Simulation summary

With WC, we obtain for a Pb atom occupying an Al lattice site (Pb_Al) in Ga3AlSb4 in #20 (1/4 substitution) a calculated gap between the highest occupied and lowest unoccupied levels of 0.000 eV. With HSEsol, we obtain for V substituting for Te in γ-TeO2 in P212121 (1 in 8) a calculated gap between the highest occupied and lowest unoccupied levels of 2.861 eV, a net spin magnetic moment per cell of 1 μB and a maximum spin magnetic moment on a single atom of 0.768 μB. Calculations on Cs2SnBr2Cl4 in I4/mmm with WC yield a calculated gap between the highest occupied and lowest unoccupied levels of 1.626 eV. Calculations on a Sn atom occupying a Sb lattice site (Sn_Sb) in CaZnSbH in #160 (1/8 substitution) with DFT-PBEsol yield a calculated gap between the highest occupied and lowest unoccupied levels of 0.000 eV. With PBE0, we obtain for a Sb atom occupying a S lattice site (Sb_S) in Cu2InBS4 in #82 (1/20 substitution) a calculated gap between the highest occupied and lowest unoccupied levels of 1.447 eV, a net spin magnetic moment per cell of 1 μB and a maximum spin magnetic moment on a single atom of 0.160 μB. With HSE12s+SOC, we obtain for Ga6AlAs4Sb3 in #8 a calculated gap between the highest occupied and lowest unoccupied levels of 0.055 eV. Calculations on a Be atom occupying a Cu lattice site (Be_Cu) in stannite Cu2HgGeS4 (1/8 substitution) with DFT-PBEsol yield a calculated gap between the highest occupied and lowest unoccupied levels of 0.000 eV. With DFT-PBEsol, we obtain for a neutral As vacancy defect (Vac_As) (site 4 of 5) in Al2B4PAs5 in #8 (36-atom supercell) a calculated gap between the highest occupied and lowest unoccupied levels of 0.000 eV.